| Compound | Symmetry | Case | Theory | Remark | E$_{vac}$ − E$_F$ [eV] | measured |
|---|---|---|---|---|---|---|
| Pt | Fm-3m | (701) surface, unreconstructed, vicinal to (100) | LDA on rescaled PBEsol geometries | not checked against measurements | 5.93 | Pt (fcc (A1), Fm-3m): work function 5.3 eV (thermionic) |
| NTi | Fm$\bar{3}$m | (335) face, unreconstructed, vicinal to Ti-terminated (111), lowest-energy step-edge termination (PBEsol, midway chemical potentials), least-coordinated atom N with 3 neighbours, 1.3 excess N atoms per period relative to bulk and terraces | RPBE on rescaled PBEsol geometries | not checked against measurements | 4.11 | NTi (Fm-3m): work function 3.74 eV |